First-principles data

We ran r²SCAN with half a core hole on an O atom (neighbours Zn at 1.84 Å (which has 3 O), Ga at 1.86 Å (4 O), Zn at 1.90 Å (4 O); 3.05 Å from the defect) at an O vacancy (charge +2; the missing O was bonded to 2 Ga and 1 Zn; nearest metals Zn at 2.8 Å, Ga at 3.0 Å, Ga at 3.1 Å, Ga at 3.1 Å and Zn at 3.1 Å) in a-InGaZnO₄ at a low density of 5.24 g/cm³ (remark: such values missed their lab check; a learned potential made the glass; includes a lasting rearrangement of the glass) and found that its O K-edge absorption onset shift relative to the same atom without the defect is -0.02 eV and its change in oxygen K-edge X-ray absorption centroid energy from that of the same atom without the defect is 0.04 eV.

When an O atom (neighbours Zn at 1.89 Å (which has 4 O), Zn at 1.96 Å (4 O), In at 2.09 Å (5 O), Zn at 2.19 Å (5 O); 2.5 Å from the defect) at an O vacancy (charge +2; the missing O was bonded to 3 In and 1 Zn; nearest metals In at 2.1 Å, In at 2.4 Å, Zn at 2.5 Å, In at 2.8 Å and Zn at 3.1 Å) in amorphous indium gallium zinc oxide with an atomic ratio of In:Ga:Zn = 2:1:1 is calculated with r²SCAN with half a core hole (remark: such values missed their lab check; a learned potential made the glass; includes a lasting rearrangement of the glass), the O K-edge absorption onset shift relative to the same atom without the defect is -0.51 eV and the change in oxygen K-edge X-ray absorption centroid energy from that of the same atom without the defect is 0.10 eV.

When an O atom (neighbours In at 2.11 Å (which has 6 O), In at 2.12 Å (4 O), Zn at 2.13 Å (4 O), In at 2.28 Å (3 O); 3.35 Å from the defect) at an O vacancy (charge 0; the missing O was bonded to 3 In; nearest metals In at 1.3 Å, In at 1.9 Å, In at 2.5 Å, In at 3.6 Å and In at 3.6 Å) in amorphous indium gallium zinc oxide with an atomic ratio of In:Ga:Zn = 10:1:1 is calculated with LAK with a full core hole on r²SCAN geometries (remark: such values missed their lab check; a learned potential made the glass; includes a lasting rearrangement of the glass), the O K-edge absorption onset shift relative to the same atom without the defect is 0.25 eV and the change in oxygen K-edge X-ray absorption centroid energy from that of the same atom without the defect is -0.18 eV.

We ran LAK with a full core hole on r²SCAN geometries on an O atom (neighbours Ga at 1.86 Å (which has 4 O), Zn at 1.93 Å (4 O), In at 2.28 Å (5 O), In at 2.63 Å (4 O); 2.73 Å from the defect) at an O vacancy (charge 0; the missing O was bonded to 2 In and 2 Zn; nearest metals In at 1.8 Å, In at 2.2 Å, Zn at 2.4 Å, Zn at 3.0 Å and Zn at 3.4 Å) in amorphous indium gallium zinc oxide with an atomic ratio of In:Ga:Zn = 1:1:4 (remark: such values missed their lab check; a learned potential made the glass; it may ionize in a larger cell) and found that its O K-edge absorption onset shift relative to the same atom without the defect is -0.71 eV and its change in oxygen K-edge X-ray absorption centroid energy from that of the same atom without the defect is -0.47 eV.

We ran r²SCAN with half a core hole on an O atom (of a hydroxyl; neighbours Ga at 1.88 Å (which has 4 O), Zn at 1.97 Å (4 O), Zn at 2.39 Å (5 O); H at 0.981 Å; 0.98 Å from the defect) at interstitial H (charge +1; as a hydroxyl; nearest metals Ga at 2.3 Å, Zn at 2.4 Å, Zn at 2.7 Å, Zn at 2.7 Å and Ga at 3.2 Å) in amorphous indium gallium zinc oxide with an atomic ratio of In:Ga:Zn = 1:3:2 (remark: such values missed their lab check; a learned potential made the glass) and found that its O K-edge absorption onset shift relative to the same atom without the defect is 2.29 eV and its change in oxygen K-edge X-ray absorption centroid energy from that of the same atom without the defect is 1.16 eV.

When an O atom (neighbours Ga at 1.90 Å (which has 5 O), Zn at 2.16 Å (4 O), In at 2.16 Å (5 O), Zn at 2.17 Å (5 O); 2.49 Å from the defect) at an O vacancy (charge +2; the missing O was bonded to 3 In and 1 Ga; nearest metals In at 2.3 Å, In at 2.3 Å, Ga at 2.5 Å, In at 2.6 Å and In at 3.4 Å) in amorphous In-Ga-Zn oxide (In:Ga:Zn = 5:1:3) is calculated with r²SCAN with a full core hole (remark: such values missed their lab check; a learned potential made the glass), the O K-edge absorption onset shift relative to the same atom without the defect is -0.11 eV and the change in oxygen K-edge X-ray absorption centroid energy from that of the same atom without the defect is -0.38 eV.

When an O atom (of a hydroxyl; neighbours Zn at 1.98 Å (which has 4 O), Zn at 2.05 Å (4 O), Zn at 2.06 Å (4 O); H at 0.989 Å; 0.99 Å from the defect) at interstitial H (charge +1; as a hydroxyl; nearest metals Zn at 2.3 Å, Zn at 2.4 Å, Zn at 2.8 Å, In at 2.9 Å and Zn at 2.9 Å) in amorphous indium gallium zinc oxide with an atomic ratio of In:Ga:Zn = 4:2:3 is calculated with r²SCAN with half a core hole (remark: such values missed their lab check; a learned potential made the glass), the O K-edge absorption onset shift relative to the same atom without the defect is 1.58 eV and the change in oxygen K-edge X-ray absorption centroid energy from that of the same atom without the defect is 1.22 eV.

We ran LAK with a full core hole on r²SCAN geometries on an O atom (neighbours Zn at 1.98 Å (which has 4 O), In at 2.06 Å (5 O), Zn at 2.07 Å (4 O), In at 2.17 Å (5 O); 3.47 Å from the defect) at an O vacancy (charge +2; the missing O was bonded to 1 In and 3 Zn; nearest metals Zn at 1.7 Å, In at 2.0 Å, Zn at 2.6 Å, Zn at 3.1 Å and Zn at 3.2 Å) in amorphous In-Zn oxide (In:Zn = 1:3) (remark: such values missed their lab check; a learned potential made the glass) and found that its O K-edge absorption onset shift relative to the same atom without the defect is -0.28 eV and its change in oxygen K-edge X-ray absorption centroid energy from that of the same atom without the defect is 0.29 eV.

We ran LAK with a full core hole on r²SCAN geometries on the O atom (of those within 4 Å) whose 1s level changes most at an O vacancy (charge +2) in amorphous In2O3 (remark: such values missed their lab check; a learned potential made the glass; some sites aren't minima in HSE06; some sites include a lasting rearrangement of the glass) and found that its chemical shift of the O K-edge NEXAFS onset from the same atom's defect-free value, mean across 16 sites is -0.24 eV, its minimum signed shift among 16 sites of the O K-edge NEXAFS onset from that of the same atom in the defect-free cell is -0.68 eV, its defect-induced shift of the O K-edge XAS onset for the same atom (highest of 16 sites) is 0.12 eV, its O K-edge NEXAFS onset shift scatter (1σ, N = 16 sites) is 0.27 eV, its shift of the onset of the O K-edge absorption (relative to the same atom without the defect, mean over the 9 sites where it's bonded to 3 In) is -0.28 eV and its shift of the onset of the O K-edge absorption (relative to the same atom without the defect, mean over the 7 sites where it's bonded to 4 In) is -0.18 eV.

We ran r²SCAN with a full core hole on an O atom (neighbours In at 2.17 Å (which has 4 O), In at 2.20 Å (6 O), In at 2.21 Å (5 O), In at 2.42 Å (5 O); 2.63 Å from the defect) at an O vacancy (charge 0; the missing O was bonded to 3 In; nearest metals In at 1.8 Å, In at 2.2 Å, In at 2.3 Å, In at 2.8 Å and Ga at 3.8 Å) in a-In-Ga-O (cation ratio In:Ga = 3:1) (remark: such values missed their lab check; a learned potential made the glass) and found that its O K-edge absorption onset shift relative to the same atom without the defect is -0.53 eV and its change in oxygen K-edge X-ray absorption centroid energy from that of the same atom without the defect is -0.27 eV.

We ran LAK with a full core hole on r²SCAN geometries on an O atom (neighbours In at 2.04 Å (which has 6 O), In at 2.14 Å (5 O), In at 2.15 Å (7 O); 3.4 Å from the defect) at an O vacancy (charge 0; the missing O was bonded to 1 In and 2 Ga; nearest metals Ga at 1.4 Å, Ga at 1.6 Å, In at 2.6 Å, In at 3.8 Å and In at 3.9 Å) in a-In-Ga-O (cation ratio In:Ga = 1:1) (remark: such values missed their lab check; a learned potential made the glass) and found that its O K-edge absorption onset shift relative to the same atom without the defect is -0.48 eV and its change in oxygen K-edge X-ray absorption centroid energy from that of the same atom without the defect is 0.34 eV.

We ran LAK with a full core hole on r²SCAN geometries on an O atom (neighbours Ga at 1.80 Å (which has 4 O), Zn at 1.91 Å (4 O), Zn at 1.94 Å (4 O); 3.54 Å from the defect) at an O vacancy (charge +2; the missing O was bonded to 1 In and 3 Zn; nearest metals Zn at 1.8 Å, Zn at 2.7 Å, In at 3.1 Å, Zn at 3.5 Å and Ga at 3.6 Å) in amorphous indium gallium zinc oxide with an atomic ratio of In:Ga:Zn = 2:1:2 (remark: such values missed their lab check; a learned potential made the glass; includes a lasting rearrangement of the glass) and found that its O K-edge absorption onset shift relative to the same atom without the defect is -0.68 eV and its change in oxygen K-edge X-ray absorption centroid energy from that of the same atom without the defect is 0.15 eV.